First-principles data

Calculations on interstitial vanadium (V, which isn't a vacancy) in zinc-blende SiGe in F-43m (an ordered alloy, charge 0, spin 1/2, about C3v symmetry, nucleus: Ge with 4 Si at 2.38 to 2.40 Å, 4.91 Å from the atom with the most spin) with r²SCAN on HSE06 geometries (remark: the ground state is unsure) yield a Voronoi spin population of the atom of 0.025 electrons. Calculations on C_O in A-type La₂O₃ (charge 0, spin 1, on the O site with 6 La at a mean 2.73 Å, about C2h symmetry, nucleus: La with 6 O at 2.34 to 2.76 Å and 1 C at 2.79 Å, 2.79 Å from the atom with the most spin, mean of 4 alike) with r²SCAN on HSE06 geometries yield a Voronoi spin population of the atom of 0.043 electrons. With r²SCAN on HSE06 geometries, we obtain for Se_O in baddeleyite-type HfO₂ (charge -1, spin 1/2, on the O site with 3 Hf at a mean 2.08 Å, about C1 symmetry, nucleus: Hf with 7 O at 2.05 to 2.24 Å, 3.48 Å from the atom with the most spin) a Voronoi spin population of the atom of 0.015 electrons. With HSE, we obtain for Re_Ga in GaN (charge +3, spin 1/2, about Cs symmetry, nucleus: Re with 4 N at 1.86 to 1.88 Å, part of the defect and with the most spin) a Voronoi spin population of the atom of 0.650 electrons, a s-projected spin magnetization within the atom's PAW sphere of 0.007 electrons, a Np↑ − Np↓ in the atom's PAW sphere of -0.001 electrons and a Nd↑ − Nd↓ in the atom's PAW sphere of 0.669 electrons.